compound & symmetry & system & theory & remark & result \\
\hline
α-quartz silicon(IV) oxide & P3221, trigonal & palladium on the silicon site (Pd_Si), most favourable atomic arrangement for each defect charge & HSE06 & the spin is unsure; the supercell may bias an open shell's anisotropy; not checked against measurements & slope of the formation energy with tensile biaxial strain in the (001) plane (charge 0) 34 meV/%; slope of the formation energy with tensile strain under uniaxial stress along [100] (charge 0, minimum over orientations) -29 meV/%; slope of the formation energy with tensile strain under uniaxial stress along [100] (charge 0, maximum over orientations) 42 meV/% \\
β-Si3N4 & P63/m & Mg on Si's site, net spin 2 μB at charge 0 and 1 μB at charge -1 & r2SCAN & depends on the cell's size; such energies were too low in their lab check & vertical emission energy if radiative (electron capture at charge 0) 4.45 eV; vertical photoionization energy (electron release from charge -1) 4.97 eV; vertical photoionization energy (hole release from charge 0) 0.54 eV \\